According to HSE, Ta on Hf's site next to Y on Hf's site in HfO2 (Pca21) (charge +1, spin 1/2, about C1 symmetry, nucleus: Hf with 7 O at 2.05 to 2.21 Å, 2.15 Å from the atom with the most spin) (remark: the electron may be partly the host's own; the isotropic part lacks core polarization) has a ¹⁷⁷Hf HFC principal value Aii (lowest in magnitude) of -19.4 MHz, an intermediate-magnitude principal value of the ¹⁷⁷Hf hyperfine tensor of -20.8 MHz and a largest-magnitude principal value of the ¹⁷⁷Hf hyperfine tensor of -22.1 MHz. According to HSE, a titanium dopant on a hafnium site next to a silicon antisite on the hafnium site in zircon-type HfSiO4 (charge -1, spin 1/2, about Cs symmetry, nucleus: Hf with 8 O at 2.13 to 2.33 Å, 3.47 Å from the atom with the most spin) (remark: hardly checked against measurements for such a metal; the isotropic part lacks core polarization) has a ¹⁷⁷Hf HFC principal value Aii (lowest in magnitude) of 11.3 MHz, an intermediate-magnitude principal value of the ¹⁷⁷Hf hyperfine tensor of 11.6 MHz and a largest-magnitude principal value of the ¹⁷⁷Hf hyperfine tensor of 12.9 MHz. According to HSE, Ta on Hf's site next to interstitial H in HfZrO4 (Pc) (polar orthorhombic phase, Hf and Zr in alternate (001) planes, charge +1, spin 1/2, about C1 symmetry, nucleus: Hf with 7 O at 2.08 to 2.21 Å and 1 H at 2.44 Å, 3.85 Å from the atom with the most spin) (remark: hardly checked against measurements for such a metal; this charge is never the stable one; the isotropic part lacks core polarization) has a ¹⁷⁷Hf HFC principal value Aii (lowest in magnitude) of 3.25 MHz, an intermediate-magnitude principal value of the ¹⁷⁷Hf hyperfine tensor of 3.52 MHz and a largest-magnitude principal value of the ¹⁷⁷Hf hyperfine tensor of 4.54 MHz.